Calculated properties

compound	space group	system	theory	remark	result
Sc3AlSi2	Immm	+3.38% shear strain between [100] and [010]	DFT (r2SCAN)	without LO-TO splitting	highest zone-center phonon frequency 389 cm⁻¹
tetragonal rutile vanadium dioxide	-	uniaxial [110] strain of +2%	hybrid DFT (HSE06)	-	largest spin moment on one atom 0.890 μB; energy relative to the unstrained cell 5.635 meV/atom; uniaxial stress, positive in tension 9.072 GPa